Computed values

compound, space group, case, theory, remark, result
WSi2, I4/mmm, "unsupported Ø 0.48 nm nanowire with [110] axial orientation, made, W2Si4 per period, 6 atoms in total", RPBE on rescaled r2SCAN geometries, "partly reconstructed from the ideal cut; run without spin, though it may be magnetic", N(EF) 0.588 states/(eV atom)
Cu, Fm-3m, "freestanding 0.88-nm-thick (110)-oriented thin film, 7 ML thick", RPBE on rescaled r2SCAN geometries, -, N(EF) 0.313 states/(eV atom)
Ir, Fm-3m, "free-standing 0.77 nm thick (100) film, 4 atomic layers, with 6.7 Cl atoms/nm² adsorbed in an ordered layer on the top face", RPBE on rescaled r2SCAN geometries, -, DOS at EF per conductor atom 1.46 states/(eV atom)
AlCo, Pm-3m, "unsupported Ø 0.46 nm nanowire with [110] axial orientation, made, Al3Co3 per period, 6 atoms in total", PBEsol, partly reconstructed from the ideal cut, N(EF) 0.414 states/(eV atom)
AlRu, Pm-3m, "unsupported Ø 0.48 nm nanowire with [100] axial orientation, made, Al2Ru2 per period, 4 atoms in total", PBEsol on rescaled r2SCAN geometries, -, N(EF) 0.822 states/(eV atom)
Al, Fm-3m, "randomly placed interstitial H atoms, 12.0 per 100 lattice sites", r2SCAN on PBEsol geometries, -, N(EF) 0.35 states/(eV atom)
Ti, P63/mmc, "random distribution of Al on the Ti sublattice, c = 6.2/100 per lattice site", r2SCAN on PBEsol geometries, -, N(EF) 0.82 states/(eV atom)
TiSi2, Fddd, "freestanding 0.87-nm-thick (111)-oriented thin film, a < b < c, 14 atomic layers thick, both surfaces Si-terminated, cut 0.28 Å above the next Si plane", r²SCAN, partly reconstructed from the ideal cut, N(EF) 0.497 states/(eV atom)
W, Im-3m, "freestanding 0.22-nm-thick (110)-oriented thin film, 1 monolayer", r²SCAN, -, N(EF) 1.60 states/(eV atom)
Os, P63/mmc, "unsupported Ø 0.63 nm nanowire with [2-1-10] axial orientation, made, 6 atoms per unit cell", r²SCAN, its moments are unsure; another spin state competes, N(EF) 1.01 states/(eV atom)
Au, Fm-3m, "unsupported Ø 0.87 nm nanowire with [100] axial orientation, made, 14 atoms per unit cell", PBEsol on rescaled r2SCAN geometries, partly reconstructed from the ideal cut, N(EF) 0.376 states/(eV atom)
Rh, Fm-3m, "O atoms randomly occupying interstitial sites, c = 12.0/100 per lattice site", PBEsol, -, N(EF) 1.3 states/(eV atom)